First-principles data

Nb1 Si4 Ti1(010) slab in Amm2, 3.6 Å film; PBE; surface energy σ: 2.00 J/m2
orthorhombic cadmium stannate(010) slab, 5.0 Å film; PBE+D3(BJ) (remark: doubtful: it includes the strain energy of another functional's geometry); surface energy σ: 1.15 J/m2
Al2 Ni1 Pt1(110) slab in P4/mmm, 10.5 Å film; PBEsol; surface energy σ: 1.46 J/m2
Ga3 In1 S4 in P3m1, gallium-site silicon (site 2 of 3), 1 in 12; PBE+D3(BJ); a: 3.659 angstrom; lattice parameter c: 15.55 angstrom; doped-site bond distance d_avg, averaged over the 4 nearest neighbours: 2.269 angstrom; ΔV_atom/V_atom: -0.697 %
tetragonal zirconium trialuminide(100) slab, 6.0 Å film; r²SCAN (remark: doubtful: it includes the strain energy of another functional's geometry); surface energy σ: 1.84 J/m2
Ge1 Pd2 Pt2 Si3 in Pm; PET-OMAD-S (machine-learned potential); G_Hill: 61.33 GPa; VRH Young's modulus: 163.9 GPa; Poisson's ratio ν_H in the Hill approximation: 0.336
Al3 In2 Sb5 in Cm, indium-site lead (site 1 of 2), 1 in 6; PBE (remark: doubtful); total magnetic moment per cell: 0.144 μ_B; maximum atom-resolved spin moment: 0.014 μ_B
low cristobalite (silica), neutral silicon monovacancy, 24-atom cell, Si-rich; PBE (remark: doubtful); defect formation enthalpy ΔH_f: 15.38 eV
Se3 Te1 W2 in P-1, neutral selenium monovacancy (site 3 of 3), 24-atom cell, from the pure elements; rev-vdW-DF2; defect formation enthalpy ΔH_f: 3.32 eV
S1 Sb1 Sc1 Te2 in Cm, two-dimensional crystal, 1 layer; PBE+D3(BJ); electron effective mass m*: 0.30 m₀
scheelite-type lutetium orthovanadate; PBE; a: 4.994 angstrom; lattice parameter c: 11.04 angstrom
C1 Hf1 N2 Zr2(110) slab in I4mm, 6.9 Å film; LDA; DOS near E_F (about ±0.2 eV): 0.226 states/eV per atom
Co1 Ge1 Ni1 Si1 in Pmc21; PBEsol; formation enthalpy: -0.44 eV per atom
Fe2CoNi in P4/mmm; PBEsol; total magnetic moment per atom: 1.95 μB/atom
Pt1 Se1 Te1 in P3m1, two-dimensional crystal, 1 layer; LDA (remark: doubtful: it includes the strain energy of another functional's geometry); formation enthalpy: -0.22 eV per atom
Hf2 Mg1 O6 Zn1 in R3; PBE; a: 5.310 angstrom; lattice parameter c: 14.39 angstrom
B6P4SbAs in C222; MACE-MPA-0 (machine-learned potential); G_Hill: 71.76 GPa; VRH Young's modulus: 187.0 GPa; highest Gamma-point phonon wavenumber of the calculated cell: 550.4 cm^-1; B3P2As–B3P2Sb mixing energy (I-4m2 endmembers as reference): 23.76 meV/atom; Poisson's ratio ν_H in the Hill approximation: 0.303; Vickers hardness predicted by an empirical model: 10.84 GPa
FeSb in Cmcm, Si substituting for Sb, 1 in 16; PBEsol; a: 3.937 angstrom; unit-cell edge length b: 6.757 angstrom; lattice parameter c: 4.977 angstrom; doped-site bond distance d_avg, averaged over the 6 nearest neighbours: 2.451 angstrom; ΔV_atom/V_atom: -1.503 %
F4 Hg1 Mg1 in Cmmm, under -0.8% of biaxial strain in the (100) plane ({110} on the underlying tetragonal axes); PBEsol; calculated widest DOS gap near the Fermi level E_F: 2.390 eV; calculated occupied-unoccupied gap: 2.390 eV
Ir1 Pd1 in P4/mmm; PBE; bulk modulus B: 255 GPa
Se1 Te1 Zn2 in P-4m2; PBE+D3(BJ); highest Gamma-point phonon wavenumber of the calculated cell: 202.1 cm^-1; ZnTe–ZnSe mixing energy (F-43m endmembers as reference): 21.08 meV/atom
indium bismuthide(100) slab in P4/nmm, 7.5 Å film; PBE; surface energy σ: 0.37 J/m2
Cd1 Mg1 O4 Zn2 in Pm; revPBE+D3; formation enthalpy: -1.64 eV per atom
WSSe, Sb substituting for S in a sheet, 1 in 12; HSE06 (remark: doubtful); total magnetic moment per cell: 1 μ_B